{"compound": "RbCaRu2O8", "space_group": "P-3m1", "method": "r2SCAN", "principal component of the electric field gradient at the rubidium site [×10²¹ V/m²]": -5.02, "η of the EFG at Rb": 0.00, "magnitude of CQ(Rb) [MHz]": 16.2, "max. NQR freq. (Rb) [MHz]": 8.10, "principal component of the electric field gradient at the calcium site [×10²¹ V/m²]": -1.39, "η of the EFG at Ca": 0.00}